First-principles data

Within r²SCAN, LaSnSbO6 [P312] is found to have an electronic permittivity by r2SCAN of 3.69.
Within HSE, NaMnCl4 [C2/c, #15] is found to have a calculated band gap of 2.62 eV.
Within r²SCAN+U, with HSE06's ε∞, spinel MnFe2O4 is found to have a highest vibration at Γ, with the longitudinal shift of 633 cm⁻¹ and a largest principal refractive index of 2.31.
Ba3Nb2S7 (001) [I4/mmm, #139] was studied in r²SCAN, where its work function equals 3.29 eV.
Within HSE, HgBeS2 [Pna21, #33] is found to have a calculated least direct gap of 2.61 eV.
Mg7Pt2Au2 [I4/mmm] was studied in r²SCAN, where its energy of formation equals -0.59 eV per atom.
Within r²SCAN, Mg2GeO4 [Imma, #74] is found to have a lattice thermal conductivity along a at 300 K by the Boltzmann equation in r2SCAN of 22.98 W/(m K), a lattice thermal conductivity along b at 300 K by the Boltzmann equation in r2SCAN of 19.55 W/(m K), a lattice thermal conductivity along c at 300 K by the Boltzmann equation in r2SCAN of 19.07 W/(m K), a free path beyond which half of the heat is carried at 300 K by the Boltzmann equation in r2SCAN of 132.4 nm, a mean lattice thermal conductivity with one isotope of each element at 300 K by the Boltzmann equation in r2SCAN of 21.13 W/(m K) and a share of the heat-carrying phonons' scattering that is by four-phonon collisions at 300 K by the Boltzmann equation in r2SCAN of 2.7 %.
Within strained cells' levels (r²SCAN, without spin-orbit coupling), half-Heusler ThNiSn is found to have a holes' deformation potential of 1.0 eV.
Within r²SCAN+rVV10, InSnSb [Pnma, #62] is found to have an energy of formation of 0.10 eV per atom.
Zn3MnSe4 [P-43m, #215] was studied in r²SCAN, where its volume equals 23.4 Å³ per atom.
Pr2C2H [C2/c] was studied in r²SCAN, where its density equals 5.56 g/cm³, its energy above competing phases equals -1 meV/atom and its states at Fermi level equals 0.29 per eV per atom.
V4Si2C [Pbam, #55] was studied in r²SCAN, where its net moment equals 0.00 μB per atom.
Within Boltzmann equation in r²SCAN, Ca3Ge3V2O12 [Ia-3d] is found to have a mean width of the phonons, as a share of their frequency, at 300 K by the Boltzmann equation in r2SCAN of 1.80 %.
N (113) [P42/mnm, #136] was studied in r²SCAN+rVV10, where its surface energy equals 0.05 J/m².
Experimentally, Al2O3 (R-3c) has a thermal conductivity of 36 W/(m K) (α, 298 K, dense). α-Al2O3 was studied in Slack's formula on r²SCAN's elastic constants, where its lattice thermal conductivity at 300 K by Slack's formula equals 52.6 W/(m K).
KZnPO4 [Pna21, #33] was studied in r²SCAN, where its density equals 3.26 g/cm³, its energy above competing phases equals 10 meV/atom and its cohesive energy equals 4.75 eV/atom.